r2SCAN+rVV10 gives La4SbTe2Se (space group P2/m) (at 600 K) a force from third-order IFCs as % of that from second-order IFCs at classical thermal displacements of 25, a four-phonon share of heat-carrying phonon scattering in per cent of 21 and a Wigner coherence term as a percentage of total κ_L of 4.
r2SCAN+rVV10 gives cubic Ca4P2Te (space group Fd-3m, cubic) (for T = 600 K) a force from third-order IFCs as % of that from second-order IFCs at classical thermal displacements of 29, a four-phonon share of heat-carrying phonon scattering in per cent of 9 and a Wigner coherence term as a percentage of total κ_L of 19.
DFT (r2SCAN) gives α-MoSi2 (space group I4/mmm, tetragonal) (for T = 300 K) a force from third-order IFCs as % of that from second-order IFCs at classical thermal displacements of 11, a four-phonon share of heat-carrying phonon scattering in per cent of 7 and a Wigner coherence term as a percentage of total κ_L of 0.00.
r2SCAN+rVV10 gives orthorhombic Ba2NiZrS5 (space group Cmc21, orthorhombic) (for T = 600 K) a force from third-order IFCs as % of that from second-order IFCs at classical thermal displacements of 28, a four-phonon share of heat-carrying phonon scattering in per cent of 19 and a Wigner coherence term as a percentage of total κ_L of 24.
r2SCAN+rVV10 predicts that trigonal Mn3Si2Te6 (space group P-31c, trigonal) (for T = 300 K) has a force from third-order IFCs as % of that from second-order IFCs at classical thermal displacements of 19, a four-phonon share of heat-carrying phonon scattering in per cent of 8 and a Wigner coherence term as a percentage of total κ_L of 14.
DFT (r2SCAN) gives beta-Ca3N2 (for T = 300 K) a force from third-order IFCs as % of that from second-order IFCs at classical thermal displacements of 16, a four-phonon share of heat-carrying phonon scattering in per cent of 3 and a Wigner coherence term as a percentage of total κ_L of 5.
DFT (r2SCAN) gives monoclinic BiMgVO5 (space group P21/c, monoclinic) (for T = 300 K) a force from third-order IFCs as % of that from second-order IFCs at classical thermal displacements of 14, a four-phonon share of heat-carrying phonon scattering in per cent of 7 and a Wigner coherence term as a percentage of total κ_L of 14.
r2SCAN+rVV10 predicts that monoclinic ordered Rb1.5Na0.5ThS3 (space group C2/m, monoclinic) (for T = 300 K) has a force from third-order IFCs as % of that from second-order IFCs at classical thermal displacements of 21, a four-phonon share of heat-carrying phonon scattering in per cent of 9 and a Wigner coherence term as a percentage of total κ_L of 7.
DFT (r2SCAN) gives rhombohedral Y6IrO12 (space group R-3, rhombohedral) (for T = 300 K) a force from third-order IFCs as % of that from second-order IFCs at classical thermal displacements of 14, a four-phonon share of heat-carrying phonon scattering in per cent of 7 and a Wigner coherence term as a percentage of total κ_L of 8.
DFT (r2SCAN) predicts that tetragonal MgInGaS4 (space group I-4, tetragonal) (for T = 600 K) has a force from third-order IFCs as % of that from second-order IFCs at classical thermal displacements of 27, a four-phonon share of heat-carrying phonon scattering in per cent of 14 and a Wigner coherence term as a percentage of total κ_L of 4.
r2SCAN+U gives rhombohedral Cu3MgFe2O8 (space group R-3m, rhombohedral) (for T = 300 K) a force from third-order IFCs as % of that from second-order IFCs at classical thermal displacements of 20, a four-phonon share of heat-carrying phonon scattering in per cent of 4 and a Wigner coherence term as a percentage of total κ_L of 6.
DFT (r2SCAN) predicts that OsSbS (space group P21/c) (at 600 K) has a force from third-order IFCs as % of that from second-order IFCs at classical thermal displacements of 16, a four-phonon share of heat-carrying phonon scattering in per cent of 6 and a Wigner coherence term as a percentage of total κ_L of 1.
r2SCAN+rVV10 predicts that monoclinic WTeSe (space group C2/m, monoclinic) (for T = 600 K) has a force from third-order IFCs as % of that from second-order IFCs at classical thermal displacements of 20, a four-phonon share of heat-carrying phonon scattering in per cent of 4 and a Wigner coherence term as a percentage of total κ_L of 1.
DFT (r2SCAN) gives tetragonal ordered CuGa0.5Al0.5S2 (space group I-4, tetragonal) (for T = 600 K) a force from third-order IFCs as % of that from second-order IFCs at classical thermal displacements of 28, a four-phonon share of heat-carrying phonon scattering in per cent of 23 and a Wigner coherence term as a percentage of total κ_L of 6.
r2SCAN+rVV10 gives orthorhombic CsErZnSe3 (space group Cmcm, orthorhombic) (for T = 600 K) a force from third-order IFCs as % of that from second-order IFCs at classical thermal displacements of 29, a four-phonon share of heat-carrying phonon scattering in per cent of 22 and a Wigner coherence term as a percentage of total κ_L of 13.
DFT (r2SCAN) gives Ba6SnNb4O18 (space group R-3m) (at 300 K) a force from third-order IFCs as % of that from second-order IFCs at classical thermal displacements of 16, a four-phonon share of heat-carrying phonon scattering in per cent of 13 and a Wigner coherence term as a percentage of total κ_L of 18.
DFT (r2SCAN) predicts that Sr2CuTeO6 (space group I4/m) (at 300 K) has a force from third-order IFCs as % of that from second-order IFCs at classical thermal displacements of 16, a four-phonon share of heat-carrying phonon scattering in per cent of 14 and a Wigner coherence term as a percentage of total κ_L of 14.
DFT (r2SCAN) gives cubic HoHO (space group F-43m, cubic) (for T = 300 K) a force from third-order IFCs as % of that from second-order IFCs at classical thermal displacements of 18, a four-phonon share of heat-carrying phonon scattering in per cent of 7 and a Wigner coherence term as a percentage of total κ_L of 0.00.
DFT (r2SCAN) predicts that orthorhombic TeO3 (space group Pnma, orthorhombic) (for T = 600 K) has a force from third-order IFCs as % of that from second-order IFCs at classical thermal displacements of 19, a four-phonon share of heat-carrying phonon scattering in per cent of 5 and a Wigner coherence term as a percentage of total κ_L of 3.
r2SCAN+U gives orthorhombic Sr2Mn2O5 (space group Pbam, orthorhombic) (for T = 300 K) a force from third-order IFCs as % of that from second-order IFCs at classical thermal displacements of 16, a four-phonon share of heat-carrying phonon scattering in per cent of 7 and a Wigner coherence term as a percentage of total κ_L of 9.
DFT (r2SCAN) predicts that tetragonal AgZn2AlSe4 (space group I-42m, tetragonal) (for T = 300 K) has a force from third-order IFCs as % of that from second-order IFCs at classical thermal displacements of 21, a four-phonon share of heat-carrying phonon scattering in per cent of 21 and a Wigner coherence term as a percentage of total κ_L of 3.
r2SCAN+U+rVV10 gives hexagonal MoI3 (space group P63/mcm, hexagonal) (for T = 600 K) a force from third-order IFCs as % of that from second-order IFCs at classical thermal displacements of 28, a four-phonon share of heat-carrying phonon scattering in per cent of 37 and a Wigner coherence term as a percentage of total κ_L of 5.
r2SCAN+U predicts that rhombohedral BiFe2InO6 (space group R3, rhombohedral) (for T = 300 K) has a force from third-order IFCs as % of that from second-order IFCs at classical thermal displacements of 16, a four-phonon share of heat-carrying phonon scattering in per cent of 6 and a Wigner coherence term as a percentage of total κ_L of 11.
DFT (r2SCAN) predicts that Gd2Ge2O7 (space group P41212) (at 300 K) has a force from third-order IFCs as % of that from second-order IFCs at classical thermal displacements of 15, a four-phonon share of heat-carrying phonon scattering in per cent of 9 and a Wigner coherence term as a percentage of total κ_L of 14.